At the LAK level, an isolated sheet of Ge2SSe (remark: doubtful) shows an E_vac − E_CBM of 2.87 eV.
At the DFT (PBE) level, an isolated sheet of NbWTe4 shows a formation energy from the elements of -0.20 eV/atom.
According to CHGNet 0.3.0 (machine-learned potential), orthorhombic TaW (space group Cmmm) (-3.6% isotropic strain within the (100) plane) has a strain energy Es of 22.82 meV atom⁻¹ and an average of the two in-plane principal stresses (tension taken as positive) of -5.130 GPa.
According to Stillinger-Weber (force field), trigonal Cd2STe (space group P3m1) (under biaxial strain of +1.5% in the (0001) plane, other dimensions fixed) has a frequency of the lowest Γ-point optical mode (negative values denote imaginary frequencies) of 71.41 cm⁻¹.